DFT results

## (2×1)-reconstructed Si(100) surface with each dimer capped by one OH and one H and all OH on the same side of the row, band of the bend of SiH bonded to three Si (8 modes per cell), 1.2 nm² cell
rev-vdW-DF2 results
harmonic freq. (intensity-weighted avg.): 585 cm^-1

## a-SiO₂ with 4.1 surface OH sites per nm², gain peak (mostly the Si-H stretch of SiH bonded to two Cl and O) in the infrared difference spectrum (after less before, reacting groups only, field normal to the surface, 20 cm-1 line width) of the step O-H* + SiHCl3 → O-SiHCl2* + HCl, 1.5 nm² cell
r²SCAN+rVV10 results
remark: such values missed their lab check in r2SCAN+rVV10; one small patch, and a learned potential made the glass; the product may have lower forms
ω_harm: 2324 cm^-1